Simulation summary

orthorhombic GaAlS3 (Cmc2_1, no. 36), two-dimensional structure, 1L | r²SCAN | hole mass (harmonic mean over directions) 2.934 m_e
Mg10LaPd2 (P-1) | GGA-PBEsol (remark: doubtful: it relaxed to a cell whose proportions differ from the given one's by over 8%) | density of states within about 0.4 eV of the Fermi level 0.519 states/eV per atom
rhombohedral Ba2PI (R-3m, no. 166), neutral vacancy on the Ba sublattice (V_Ba), 28-atom cell, μi = μi(pure element) | GGA-PBEsol | formation energy 4.7 eV
Sr2Cu4ZnSi3 (C222) | HISS | density of states within about 0.4 eV of the Fermi level 0.297 states/eV per atom
tetragonal Ti3TaRu4(110) surface (P4/mmm, no. 123), 8.7 Å thick | GGA-PBEsol | surface energy 2.7 J/m2
Au5AgSb (P4/mmm), neutral Au vacancy (10-fold site), 28-atom cell, from the pure elements | r2SCAN+rVV10 | formation energy 0.5 eV
cubic Pd2ZnIn (Fm-3m, no. 225) | r²SCAN | density of states within about 0.2 eV of the Fermi level 0.346 states/eV per atom | mean Fermi velocity 10.35 10⁵ m/s
InTe (C2/m), neutral In vacancy (site 1 of 3), 36-atom cell | LDA (remark: doubtful) | net spin moment of the cell 0.000 μB | largest spin moment on one atom 0.000 μB